formula & system & theory & lowest V–Cl WBI & max Wiberg BO for V–Cl bonds & WBI for the terminal V–oxo bond & minimum V–water Wiberg bond order & greatest V–O_w Wiberg index among the water ligands \\
\hline
aqueous [VOCl2(H2O)3]⁺ ion & singlet with a distorted octahedral ligand arrangement & ωB97M-V/SMD//B3LYP-D4 with no outer waters & 0.92 & 0.93 & 2.25 & 0.17 & 0.34 \\